Calculated properties

RuAl(110) (clean surface), surface Al atom (bonded to 6 Ru and 4 Al, and to Ru of the adsorbate; level with the adsorbate-free surface's top heavy atom; one of 2 alike) beside reacted RuCp2 (split into C10H9Ru (on Al and Ru) and H (on Ru)), adsorbed at a surface density of 1.00 × 10¹⁴ per cm²; PBEsol ΔSCF on r2SCAN+rVV10 geometries (remark: its lab check passed, but had no case like this; its calibration, in a metal, may not carry over; other products may be lower); core-level Al 2p3/2 binding energy (from the Fermi level, calibrated to one measured line): 72.06 eV